At the r2SCAN level, Sr2HfPbO6 [#87] (at the lattice parameters of Sr2HfSnO6) (remark: doubtful) shows a harmonic average of the effective mass of holes over crystal directions of 1.129 m0. At the PBEsol level, Pb2HfZrO6 [P4/mmm] (remark: doubtful) shows a harmonic average of the effective mass of holes over crystal directions of 0.457 m0.